Simulation summary

Crystal, Symmetry, Case, Functional, Remark, ΔHf [eV atom⁻¹]
V2LuO6, "C2/m, no. 12", -, BEEF-vdW, doubtful: it includes the strain energy of another functional's geometry, -2.77
CoLa2O4, "Cmce, no. 64", FM state, TM, doubtful: it includes the strain energy of another functional's geometry, -2.79
FeTa6P2, "P-62m, no. 189", -, AM05, -, -0.54
CuPd2Sn, "P4/mmm, no. 123", -, MS2, doubtful: it includes the strain energy of another functional's geometry, -0.43
LiK2Rb3P2, "R-3m, no. 166", -, WC, doubtful: it includes the strain energy of another functional's geometry, -0.37
AlTeS, P21/c, -, r2SCAN, -, -0.73
Ge3S4Te2, "P-3m1, no. 164", -, rev-vdW-DF2, -, -0.18
H2InCl5, "P1, no. 1", -, PBEsol+D3(BJ), doubtful: it includes the strain energy of another functional's geometry, -0.85
Sn4VS8Se2, "P3m1, no. 156", -, LDA, doubtful: it includes the strain energy of another functional's geometry, -0.52
WTa3Se8, "R-3m, no. 166", -, r2SCAN+rVV10, -, -0.75
GaAuNb, "P6_3/mmc, no. 194", -, SCAN, -, -0.35
CsIBr6, "P-1, no. 2", starting from the P1 structure, r2SCAN, -, -0.76
SnPt8, "I4/mmm, no. 139", -, r2SCAN, -, -0.17
Co5AlMo2, "Amm2, no. 38", -, PBEsol, -, -0.11
Rb4ZnCdPbSn, Cm, -, r2SCAN, -, -0.25
ZnHg3Se2Te2, "R3m, no. 160", -, PET-OMat-S (machine-learned potential), -, -0.24
BiYBa, "I4/mmm, no. 139", -, PET-MAD-S 1.6 (machine-learned potential), -, -0.90
Mg6S5Te, R3, -, PBEsol, -, -1.30
Cu2YBaSi2, "P-3m1, no. 164", -, MS-B86bl, -, -0.44
PdNSe2F6, "Cmmm, no. 65", -, HSE06+D3(BJ), doubtful: it includes the strain energy of another functional's geometry, -0.70
LaMnTiGe2, I-4m2, -, MACE-MPA-0 (machine-learned potential), -, -0.62
Ta2Si2CGe3, Cmm2, -, PBEsol, -, 0.30
PdFe7, "I4/mmm, no. 139", -, HSE06, doubtful: it includes the strain energy of another functional's geometry, -0.04
PuSi3, "Pm-3m, no. 221", -, MACE-MPA-0 (machine-learned potential), not the ground state, -0.40
RePt2, I41/amd, -, PBEsol, -, -0.04
CuK5As2, "R-3m, no. 166", -, r2SCAN, -, -0.46
HfCrIr6, P4/mmm, -, LDA, -, -0.46
Ga2NiCo, "P4mm, no. 99", -, PBEsol, -, -0.37
SnAuSb, "F-43m, no. 216", -, PBEsol, -, -0.07
ZrYSbO6, "P-31m, no. 162", -, HSE06, -, -2.81
Mn2Ni3Co5, "Amm2, no. 38", -, PBEsol, -, 0.04
RbMgAs, P4/nmm, -, r2SCAN, -, -0.83